Simulation summary

formula  space group  case  functional  remark  result
monoclinic InAlSnF$_6$  Cm, #8  valence-band holes  HSE06 + SOC  -  S at carrier concentration 1e+18 cm⁻³ and T = 900 K 825 uV/K; S at carrier concentration 1e+19 cm⁻³ and T = 900 K 626 uV/K; S at carrier concentration 1e+20 cm⁻³ and T = 900 K 427 uV/K; S at carrier concentration 1e+21 cm⁻³ and T = 900 K 226 uV/K
monoclinic Ag$_4$HgGe$_2$S$_7$  Cc, #9  valence-band holes  HSE06 + SOC  -  S at carrier concentration 1e+18 cm⁻³ and T = 900 K 712 uV/K; S at carrier concentration 1e+19 cm⁻³ and T = 900 K 514 uV/K; S at carrier concentration 1e+20 cm⁻³ and T = 900 K 317 uV/K; S at carrier concentration 1e+21 cm⁻³ and T = 900 K 127 uV/K
chalcopyrite ZnGeSb$_2$  -  CB electrons  r2SCAN + SOC  The undoped crystal's own electrons and holes change the coefficient by 10 μV/K or more up to 10¹⁸ per cm³ at 300 K, up to 10¹⁹ at 600 K and up to 10²⁰ at 900 K, and the second set's often at heavier doping and lower temperature too. Those values hang on the gap, and on giving electrons and holes the same relaxation time. r2SCAN usually makes a gap too narrow. HSE06 gives these bands a gap of 0.47 eV  S at carrier concentration 1e+18 cm⁻³ and T = 900 K -106 uV/K; S at carrier concentration 1e+19 cm⁻³ and T = 900 K -160 uV/K; S at carrier concentration 1e+20 cm⁻³ and T = 900 K -209 uV/K; S at carrier concentration 1e+21 cm⁻³ and T = 900 K -90 uV/K
O1-NiO$_2$  -  valence-band holes  r2SCAN+U + SOC  The undoped crystal's own electrons and holes change the coefficient by 10 μV/K or more up to 10¹⁸ per cm³ at 900 K, and the second set's often at heavier doping and lower temperature too. Those values hang on the gap, and on giving electrons and holes the same relaxation time. HSE06 gives these bands a gap of 2.48 eV  S at carrier concentration 1e+18 cm⁻³ and T = 900 K 816 uV/K; S at carrier concentration 1e+19 cm⁻³ and T = 900 K 688 uV/K; S at carrier concentration 1e+20 cm⁻³ and T = 900 K 490 uV/K; S at carrier concentration 1e+21 cm⁻³ and T = 900 K 292 uV/K
LiOH·H2O  C2/m  holes  HSE06 + SOC  -  S at carrier concentration 1e+18 cm⁻³ and T = 900 K 881 uV/K; S at carrier concentration 1e+19 cm⁻³ and T = 900 K 683 uV/K; S at carrier concentration 1e+20 cm⁻³ and T = 900 K 485 uV/K; S at carrier concentration 1e+21 cm⁻³ and T = 900 K 287 uV/K
orthorhombic La$_2$Zr$_2$O$_7$  Cmc2$_1$, #36  CB electrons  HSE06 + SOC  -  S at carrier concentration 1e+18 cm⁻³ and T = 900 K -661 uV/K; S at carrier concentration 1e+19 cm⁻³ and T = 900 K -463 uV/K; S at carrier concentration 1e+20 cm⁻³ and T = 900 K -265 uV/K; S at carrier concentration 1e+21 cm⁻³ and T = 900 K -77 uV/K
cotunnite-type BaH$_2$  -  valence-band holes  r2SCAN + SOC  -  S at carrier concentration 1e+18 cm⁻³ and T = 900 K 734 uV/K; S at carrier concentration 1e+19 cm⁻³ and T = 900 K 536 uV/K; S at carrier concentration 1e+20 cm⁻³ and T = 900 K 338 uV/K; S at carrier concentration 1e+21 cm⁻³ and T = 900 K 150 uV/K
orthorhombic Bi$_3$InO$_7$  C222$_1$, #20  CB electrons  HSE06 + SOC  -  S at carrier concentration 1e+18 cm⁻³ and T = 900 K -41 uV/K; S at carrier concentration 1e+19 cm⁻³ and T = 900 K -54 uV/K; S at carrier concentration 1e+20 cm⁻³ and T = 900 K -155 uV/K; S at carrier concentration 1e+21 cm⁻³ and T = 900 K -162 uV/K
orthorhombic Ba$_4$PtTi$_2$O$_{10}$  Cmce, #64  valence-band holes  HSE06 + SOC  The holes are so heavy that they may hop rather than move in bands, which the calculation assumes  S at carrier concentration 1e+18 cm⁻³ and T = 900 K 774 uV/K; S at carrier concentration 1e+19 cm⁻³ and T = 900 K 575 uV/K; S at carrier concentration 1e+20 cm⁻³ and T = 900 K 376 uV/K; S at carrier concentration 1e+21 cm⁻³ and T = 900 K 173 uV/K
orthorhombic BaSrMgP$_2$  Cmc2$_1$, #36  valence-band holes  r2SCAN + SOC  -  S at carrier concentration 1e+18 cm⁻³ and T = 900 K 694 uV/K; S at carrier concentration 1e+19 cm⁻³ and T = 900 K 499 uV/K; S at carrier concentration 1e+20 cm⁻³ and T = 900 K 304 uV/K; S at carrier concentration 1e+21 cm⁻³ and T = 900 K 130 uV/K
monoclinic Sn$_2$SiF$_8$  C2/m, #12  CB electrons  r2SCAN + SOC  -  S at carrier concentration 1e+18 cm⁻³ and T = 900 K -761 uV/K; S at carrier concentration 1e+19 cm⁻³ and T = 900 K -563 uV/K; S at carrier concentration 1e+20 cm⁻³ and T = 900 K -364 uV/K; S at carrier concentration 1e+21 cm⁻³ and T = 900 K -163 uV/K
orthorhombic ordered InSe$_{0.25}$S$_{0.75}$  Pmn2$_1$, #31  CB electrons  r2SCAN + SOC  The undoped crystal's own electrons and holes change the coefficient by 10 μV/K or more up to 10¹⁸ per cm³ at 900 K, and the second set's often at heavier doping and lower temperature too. Those values hang on the gap, and on giving electrons and holes the same relaxation time. r2SCAN usually makes a gap too narrow. HSE06 gives these bands a gap of 1.48 eV  S at carrier concentration 1e+18 cm⁻³ and T = 900 K -545 uV/K; S at carrier concentration 1e+19 cm⁻³ and T = 900 K -359 uV/K; S at carrier concentration 1e+20 cm⁻³ and T = 900 K -176 uV/K
cubic ordered Hg$_{0.25}$Cd$_{0.75}$S  P$\bar{4}$3m, #215  valence-band holes  r2SCAN + SOC  The undoped crystal's own electrons and holes change the coefficient by 10 μV/K or more up to 10¹⁸ per cm³ at 900 K, and the second set's often at heavier doping and lower temperature too. Those values hang on the gap, and on giving electrons and holes the same relaxation time. r2SCAN usually makes a gap too narrow. HSE06 gives these bands a gap of 1.65 eV  S at carrier concentration 1e+18 cm⁻³ and T = 900 K 714 uV/K; S at carrier concentration 1e+19 cm⁻³ and T = 900 K 540 uV/K; S at carrier concentration 1e+20 cm⁻³ and T = 900 K 343 uV/K; S at carrier concentration 1e+21 cm⁻³ and T = 900 K 160 uV/K
orthorhombic ErPdP  Pnma, #62  valence-band holes  r2SCAN + SOC  The undoped crystal's own electrons and holes change the coefficient by 10 μV/K or more up to 10¹⁹ per cm³ at 300 K, up to 10²⁰ at 600 K and up to 10²⁰ at 900 K, and the second set's often at heavier doping and lower temperature too. Those values, of which some even have their sign reversed, hang on the overlap, and on giving electrons and holes the same relaxation time. r2SCAN can close a real gap. In the DFT code and without spin-orbit coupling, HSE06 gives these bands no gap  S at carrier concentration 1e+18 cm⁻³ and T = 900 K -33 uV/K; S at carrier concentration 1e+19 cm⁻³ and T = 900 K -28 uV/K; S at carrier concentration 1e+20 cm⁻³ and T = 900 K 21 uV/K; S at carrier concentration 1e+21 cm⁻³ and T = 900 K 46 uV/K
La2GeMoO8  I-4  holes  HSE06 + SOC  -  S at carrier concentration 1e+18 cm⁻³ and T = 900 K 862 uV/K; S at carrier concentration 1e+19 cm⁻³ and T = 900 K 664 uV/K; S at carrier concentration 1e+20 cm⁻³ and T = 900 K 466 uV/K; S at carrier concentration 1e+21 cm⁻³ and T = 900 K 267 uV/K
orthorhombic ordered Sr$_{0.5}$Ca$_{1.5}$Sn  Pmc2$_1$, #26  valence-band holes  r2SCAN + SOC  The undoped crystal's own electrons and holes change the coefficient by 10 μV/K or more up to 10¹⁸ per cm³ at 600 K and up to 10¹⁹ at 900 K, and the second set's often at heavier doping and lower temperature too. Those values, of which some even have their sign reversed, hang on the gap, and on giving electrons and holes the same relaxation time. r2SCAN usually makes a gap too narrow. HSE06 gives these bands a gap of 0.57 eV  S at carrier concentration 1e+18 cm⁻³ and T = 900 K -109 uV/K; S at carrier concentration 1e+19 cm⁻³ and T = 900 K 179 uV/K; S at carrier concentration 1e+20 cm⁻³ and T = 900 K 226 uV/K; S at carrier concentration 1e+21 cm⁻³ and T = 900 K 92 uV/K
anti-CdCl2-type Cs2O  R-3m  electrons  r2SCAN + SOC  -  S at carrier concentration 1e+18 cm⁻³ and T = 900 K -514 uV/K; S at carrier concentration 1e+19 cm⁻³ and T = 900 K -318 uV/K; S at carrier concentration 1e+20 cm⁻³ and T = 900 K -141 uV/K
hexagonal Ti$_2$Sn  P6$_3$/mmc, #194  CB electrons  r2SCAN + SOC  The undoped crystal's own electrons and holes change the coefficient by 10 μV/K or more up to 10²¹ per cm³ at 300 K, up to 10²¹ at 600 K and up to 10²¹ at 900 K, and the second set's often at heavier doping and lower temperature too. Those values, of which some even have their sign reversed, hang on the overlap, and on giving electrons and holes the same relaxation time. HSE06 gives these bands no gap  S at carrier concentration 1e+18 cm⁻³ and T = 900 K 8 uV/K; S at carrier concentration 1e+19 cm⁻³ and T = 900 K 8 uV/K; S at carrier concentration 1e+20 cm⁻³ and T = 900 K 5 uV/K; S at carrier concentration 1e+21 cm⁻³ and T = 900 K -20 uV/K
Ag4ZrSe4  I-42m  holes  HSE06 + SOC  -  S at carrier concentration 1e+18 cm⁻³ and T = 900 K 746 uV/K; S at carrier concentration 1e+19 cm⁻³ and T = 900 K 548 uV/K; S at carrier concentration 1e+20 cm⁻³ and T = 900 K 352 uV/K; S at carrier concentration 1e+21 cm⁻³ and T = 900 K 166 uV/K
rhombohedral AgScSeS  R3m, #160  CB electrons  r2SCAN + SOC  The undoped crystal's own electrons and holes change the coefficient by 10 μV/K or more up to 10¹⁸ per cm³ at 900 K, and the second set's often at heavier doping and lower temperature too. Those values hang on the gap, and on giving electrons and holes the same relaxation time. r2SCAN usually makes a gap too narrow. HSE06 gives these bands a gap of 1.82 eV  S at carrier concentration 1e+18 cm⁻³ and T = 900 K -738 uV/K; S at carrier concentration 1e+19 cm⁻³ and T = 900 K -551 uV/K; S at carrier concentration 1e+20 cm⁻³ and T = 900 K -354 uV/K; S at carrier concentration 1e+21 cm⁻³ and T = 900 K -167 uV/K
monoclinic RbLiMoO$_4$  Cc, #9  CB electrons  r2SCAN + SOC  The electrons are so heavy that they may hop rather than move in bands, which the calculation assumes  S at carrier concentration 1e+18 cm⁻³ and T = 900 K -842 uV/K; S at carrier concentration 1e+19 cm⁻³ and T = 900 K -644 uV/K; S at carrier concentration 1e+20 cm⁻³ and T = 900 K -445 uV/K; S at carrier concentration 1e+21 cm⁻³ and T = 900 K -246 uV/K
TiP-type HfP  P6$_3$/mmc, #194  CB electrons  r2SCAN + SOC  The undoped crystal's own electrons and holes change the coefficient by 10 μV/K or more up to 10²¹ per cm³ at 300 K, up to 10²¹ at 600 K and up to 10²¹ at 900 K, and the second set's often at heavier doping and lower temperature too. Those values hang on the overlap, and on giving electrons and holes the same relaxation time. r2SCAN can close a real gap  S at carrier concentration 1e+18 cm⁻³ and T = 900 K -27 uV/K; S at carrier concentration 1e+19 cm⁻³ and T = 900 K -27 uV/K; S at carrier concentration 1e+20 cm⁻³ and T = 900 K -28 uV/K; S at carrier concentration 1e+21 cm⁻³ and T = 900 K -33 uV/K
AgInS2  Pna21  holes  HSE06 + SOC  -  S at carrier concentration 1e+18 cm⁻³ and T = 900 K 731 uV/K; S at carrier concentration 1e+19 cm⁻³ and T = 900 K 533 uV/K; S at carrier concentration 1e+20 cm⁻³ and T = 900 K 337 uV/K; S at carrier concentration 1e+21 cm⁻³ and T = 900 K 155 uV/K
AlB2-type TiB$_2$  -  CB electrons  r2SCAN + SOC  The undoped crystal's own electrons and holes change the coefficient by 10 μV/K or more up to 10²¹ per cm³ at 300 K, up to 10²¹ at 600 K and up to 10²¹ at 900 K, and the second set's often at heavier doping and lower temperature too. Those values hang on the overlap, and on giving electrons and holes the same relaxation time. r2SCAN can close a real gap  S at carrier concentration 1e+18 cm⁻³ and T = 900 K -46 uV/K; S at carrier concentration 1e+19 cm⁻³ and T = 900 K -46 uV/K; S at carrier concentration 1e+20 cm⁻³ and T = 900 K -46 uV/K; S at carrier concentration 1e+21 cm⁻³ and T = 900 K -46 uV/K
tetragonal Sr$_3$SnSe$_4$  P4/mmm, #123  CB electrons  HSE06 + SOC  -  S at carrier concentration 1e+18 cm⁻³ and T = 900 K -509 uV/K; S at carrier concentration 1e+19 cm⁻³ and T = 900 K -333 uV/K; S at carrier concentration 1e+20 cm⁻³ and T = 900 K -148 uV/K
Ag2TiO3  C2/c  holes  HSE06 + SOC  -  S at carrier concentration 1e+18 cm⁻³ and T = 900 K 799 uV/K; S at carrier concentration 1e+19 cm⁻³ and T = 900 K 601 uV/K; S at carrier concentration 1e+20 cm⁻³ and T = 900 K 403 uV/K; S at carrier concentration 1e+21 cm⁻³ and T = 900 K 207 uV/K
PtGe2Te2Se2  C2/m  holes  HSE06 + SOC  -  S at carrier concentration 1e+18 cm⁻³ and T = 900 K -15 uV/K; S at carrier concentration 1e+19 cm⁻³ and T = 900 K 212 uV/K; S at carrier concentration 1e+20 cm⁻³ and T = 900 K 250 uV/K; S at carrier concentration 1e+21 cm⁻³ and T = 900 K 88 uV/K
orthorhombic InI  Cmcm, #63  CB electrons  HSE06 + SOC  -  S at carrier concentration 1e+18 cm⁻³ and T = 900 K -532 uV/K; S at carrier concentration 1e+19 cm⁻³ and T = 900 K -337 uV/K; S at carrier concentration 1e+20 cm⁻³ and T = 900 K -171 uV/K; S at carrier concentration 1e+21 cm⁻³ and T = 900 K -99 uV/K
tetragonal LaB$_2$C$_2$  P4/mbm, #127  valence-band holes  r2SCAN + SOC  The undoped crystal's own electrons and holes change the coefficient by 10 μV/K or more up to 10²¹ per cm³ at 300 K, up to 10²¹ at 600 K and up to 10²¹ at 900 K, and the second set's often at heavier doping and lower temperature too. Those values, of which some even have their sign reversed, hang on the overlap, and on giving electrons and holes the same relaxation time. r2SCAN can close a real gap  S at carrier concentration 1e+18 cm⁻³ and T = 900 K -11 uV/K; S at carrier concentration 1e+19 cm⁻³ and T = 900 K -11 uV/K; S at carrier concentration 1e+20 cm⁻³ and T = 900 K -11 uV/K; S at carrier concentration 1e+21 cm⁻³ and T = 900 K -12 uV/K
trigonal CsK$_2$Sc(PO$_4$)$_2$  P$\bar{3}$m1, #164  CB electrons  HSE06 + SOC  -  S at carrier concentration 1e+18 cm⁻³ and T = 900 K -718 uV/K; S at carrier concentration 1e+19 cm⁻³ and T = 900 K -521 uV/K; S at carrier concentration 1e+20 cm⁻³ and T = 900 K -327 uV/K; S at carrier concentration 1e+21 cm⁻³ and T = 900 K -168 uV/K
ZrSe3  Cmcm  holes  r2SCAN + SOC  The undoped crystal's own electrons and holes change the coefficient by 10 μV/K or more up to 10¹⁹ per cm³ at 600 K and up to 10²⁰ at 900 K, and the second set's often at heavier doping and lower temperature too. Those values, of which some even have their sign reversed, hang on the gap, and on giving electrons and holes the same relaxation time. r2SCAN usually makes a gap too narrow. HSE06 gives these bands a gap of 0.91 eV  S at carrier concentration 1e+18 cm⁻³ and T = 900 K -202 uV/K; S at carrier concentration 1e+19 cm⁻³ and T = 900 K -13 uV/K; S at carrier concentration 1e+20 cm⁻³ and T = 900 K 271 uV/K; S at carrier concentration 1e+21 cm⁻³ and T = 900 K 123 uV/K
orthorhombic AgBiZrS$_4$  Imma, #74  CB electrons  HSE06 + SOC  -  S at carrier concentration 1e+18 cm⁻³ and T = 900 K -617 uV/K; S at carrier concentration 1e+19 cm⁻³ and T = 900 K -421 uV/K; S at carrier concentration 1e+20 cm⁻³ and T = 900 K -232 uV/K; S at carrier concentration 1e+21 cm⁻³ and T = 900 K -72 uV/K